DFT results

We ran r²SCAN on Sc₃HfN₄ (Cmmm, No. 65) (uniaxially strained by -2% along [001]) and found that its density of states within about 0.2 eV of the Fermi level is 0.136 states/eV per atom, its energy relative to the unstrained cell is 6.466 meV/atom and its uniaxial stress, positive in tension is -9.034 GPa.
When WV₄ (I4/m, No. 87) is calculated with MACE-MPA-0 (machine-learned potential), the bulk modulus is 212 GPa.
When TaNbSi₃C₅ (P3m1, No. 156) is calculated with BEEF-vdW, the volume is 12.0 Å³ per atom.
When Sr₂NiF₆ (P-3m1, No. 164) is calculated with GGA-PBEsol, the calculated band gap is 1.65 eV.
When Ba₃Ta₂CrO₉ (P-3m1, No. 164) (uniaxially strained by +1% along [0001]) is calculated with r²SCAN, the density of states within about 0.4 eV of the Fermi level is 0.147 states/eV per atom, the largest spin moment on one atom is 2.319 μB, the energy relative to the unstrained cell is 1.086 meV/atom and the uniaxial stress, positive in tension is 2.589 GPa.
We ran rigid-ion Morse (force field) on BaSrZr₂O₆ (Pmm2, No. 25) (remark: doubtful) and found that its bulk modulus is 181 GPa.
We ran GLLB-SC on Sr₄PbSnS₆ (C2/m, No. 12) (remark: doubtful) and found that its mean electron mass is 0.27 electron masses.
We ran r²SCAN on Ga₂SbAs (P1, No. 1) (Cm ordering, 58% unlike pairs) (remark: doubtful: the gap is so narrow that the bands may be crossed or inverted) and found that its calculated band gap is 0.12 eV. In experiments on GaAs0.5Sb0.5 (alloy, F-43m), the band gap is 0.81 eV.
When hexagonal digallium trisulfide (P6₁, No. 169) is calculated with GGA-PBEsol, the energy of formation is -0.68 eV per atom. Measurements on Ga2S3 (Cc) find a formation enthalpy of -516.3 kJ/mol, or -1.07 eV/atom (298 K).
When ZrTa₂C₃ (I4/mmm, No. 139) is calculated with r²SCAN, the density of states within about 0.2 eV of the Fermi level is 0.287 states/eV per atom.
When U₂RhMg₈ (P4/mmm, No. 123) is calculated with HSE (remark: doubtful: it includes the strain energy of another functional's geometry), the energy of formation is 0.03 eV per atom.
When Hf₅AlRh₄ (P4/mmm, No. 123) (at 3 GPa) is calculated with r²SCAN, the change in volume is -1.821 %.
We ran SCAN+rVV10 on NbSn₃SSe₇ (P3m1, No. 156) and found that its density of states within about 0.4 eV of the Fermi level is 0.211 states/eV per atom.
We ran r²SCAN+D3(BJ) on C₁₄H₂₄Ge₂ (C2/m, No. 12) (remark: doubtful: the cell isn't fully relaxed) and found that its mean electron mass is 2.33 electron masses.
When Ni₁₂AlP₃ (P4/mmm, No. 123) (+0.8% (100) biaxial strain) is calculated with r²SCAN+rVV10, the density of states within about 0.4 eV of the Fermi level is 0.744 states/eV per atom.
We ran SevenNet-0 (machine-learned potential) on InAlSe₂ (R-3m, No. 166) and found that its volume is 23.7 Å³ per atom.
When MgCu2In2S5 (P1) (Cm order) is calculated with GGA-PBEsol, the volume is 21.2 Å³ per atom.
We ran r²SCAN on Mg₂MnN₃ (P-1, No. 2) (remark: doubtful: it includes the strain energy of another functional's geometry) and found that its energy of formation is -0.66 eV per atom.
When GeS2 (P41212) is calculated with G0W0+BSE, the binding energy of the lowest direct exciton is 0.463 eV and the refractive index at 589 nm with excitons is 2.452. In experiments on GeS2 (amorphous), the refractive index is 2.1635 (at 532 nm).
We ran r²SCAN on LiRuO₃ (R3c, No. 161) and found that its density of states within about 0.4 eV of the Fermi level is 0.597 states/eV per atom.
When Hf₂Zr₂O (P4/mmm, No. 123) is calculated with HSE, the density of states within about 0.2 eV of the Fermi level is 0.496 states/eV per atom.
We ran HSE on TlCrF₆ (R-3, No. 148) and found that its calculated band gap is 3.26 eV.
We ran r²SCAN on gallium orthoniobate (GaNbO₄) (P1, No. 1) (P1 ordering, 62% unlike pairs) and found that its energy of formation is -2.54 eV per atom.
When Al₂PbZrO₆ (R3, No. 146) is calculated with HSE, the onset of strong absorption (10 per μm) is 4.768 eV, the reflectance at 589 nm is 13.47 %, the refractive index at 589 nm is 2.160, the extinction coefficient at 589 nm is 0.000, the refractive index at 193 nm is 2.587 and the extinction coefficient at 193 nm is 0.889.